We ran vdW-DF2 on HexSH adsorbed on bare TiN(100) (coverage 0.86 per nm², intact) and found that its shortest bond from adsorbate S to surface Ti is 2.82 Å.